First-principles data

r2SCAN+rVV10 run on am-HfO₂ with 6.7 F per nm² of surface, ligand transfer F* + TiCl4 → Cl* + TiFCl3, which hands Cl to a top Hf atom (originally bonded to 5 F and 1 O), 1.19 nm² surface cell (remark: one patch of a glass that a learned potential made; the surface is metastable, as it has a lower form) finished: length of the new Cl-Hf bond in the product = 2.35 Å
rev-vdW-DF2//r2SCAN+rVV10 run on clean (111) surface of copper, reaction HfCp(NMe2)3 → C11H22HfN3* + H* (by C-H scission; HfCp(NMe2)3 = (cyclopentadienyl)tris(dimethylamido)hafnium) at a full inhibitor layer of CF3COOH (bound by CF3COOH → C2O2F3* + ½ H2; 6.1 per nm²), less one molecule per cell,, 1.48 nm² supercell (remark: not checked against measurements; an unconfirmed saddle; the inhibitors move aside, over an unknown barrier) finished: transition-state energy (relative to the separated reactants) = 0.20 eV, shift of the transition-state energy by the inhibitor (inhibited less uninhibited surface, each at its best site) = 0.55 eV
r2SCAN-D4//ωB97X-D3(BJ) run on gas-phase dissociative ionization e⁻ + Hf(MeCp) → Hf + MeCp⁺ + 2 e⁻ (remark: not checked against measurements; an atom's spin-orbit lowering may be too small; a ground state's spin is unsure) finished: thermochemical threshold energy at 0 K = 12.04 eV
r2SCAN + Landauer transport run on Cu on the Ru site at the Σ3 (112)[1-10] symmetric tilt grain boundary of CsCl-type RuAl, solute concentration per unit boundary area: 2.29 nm⁻² (remark: this method missed its lab check on pure metals' clean boundaries; may not be converged) finished: specific resistance added to the clean boundary's = 0.301 fΩ m², specific resistance = 0.957 fΩ m², mean electron reflection probability = 56.7 %, Landauer conductance per area = 0.5923 ×10¹⁵ S/m²